Simulation summary

[phonons alone in r2SCAN, at 300 K] Ni3InGa2 [P-6m2]: r2SCAN electron mean free path at 300 K = 18.3 nm
[phonons alone in r2SCAN, at 300 K] TbNiAl4Ge2 [R-3m]: r2SCAN electron mean free path at 300 K = 23.3 nm
[phonons alone in r2SCAN, at 300 K] Ag7TlSe [P4/nmm]: r2SCAN electron mean free path at 300 K = 18.7 nm
[phonons alone in r2SCAN, at 300 K] Sc4Hf2TaWOs8 [P4/mmm]: r2SCAN electron mean free path at 300 K = 42.8 nm
[phonons alone in r2SCAN, at 300 K] Tb2MgGe2 [P4/mbm]: r2SCAN electron mean free path at 300 K = 9.7 nm
[phonons alone in r2SCAN, at 300 K] Ni3PdSi4 [Pm]: r2SCAN electron mean free path at 300 K = 11.5 nm
[phonons alone in r2SCAN, at 300 K] TlCu2S2 [I4/mmm]: r2SCAN electron mean free path at 300 K = 5.4 nm
[phonons alone in r2SCAN, at 300 K] CsK8Br [P3m1] (remark: relaxed again to a volume 8% larger than its try's): r2SCAN electron mean free path at 300 K = 39.8 nm
[phonons alone in r2SCAN, at 300 K] AgZn7Al4 [P-3m1]: r2SCAN electron mean free path at 300 K = 13.6 nm
[phonons alone in r2SCAN, at 300 K] PrNi2AlSi2 [Cmmm]: r2SCAN electron mean free path at 300 K = 10.1 nm
[phonons alone in r2SCAN, at 300 K] Sc6ZrN7 [R-3m]: r2SCAN electron mean free path at 300 K = 15.8 nm
[phonons alone in r2SCAN, at 300 K] Nb2MoTc2 [P4mm]: r2SCAN electron mean free path at 300 K = 25.0 nm